Computed values

We ran DFT (PBEsol) on ScVAlAs [Pm] and found that its shortest distance from V to its first shell of neighbours is 2.624 Å and its longest distance from V to its first shell of neighbours is 2.906 Å.
When TiV2NbO8 [C2/m, no. 12] is calculated with DFT (PBE), the shortest distance from V to its first shell of neighbours is 1.955 Å and the longest distance from V to its first shell of neighbours is 2.007 Å.
When Hf3VS8 [P2/m, no. 10] is calculated with PBE+D3(BJ), the shortest distance from V to its first shell of neighbours is 2.418 Å and the longest distance from V to its first shell of neighbours is 2.424 Å.
We ran DFT (PBE) on TiVO4 [Cm] and found that its shortest distance from V to its first shell of neighbours is 1.713 Å and its longest distance from V to its first shell of neighbours is 2.122 Å.
When Ta4VC5 [C2/m, no. 12] is calculated with DFT (r2SCAN), the shortest distance from V to its first shell of neighbours is 2.188 Å and the longest distance from V to its first shell of neighbours is 2.199 Å.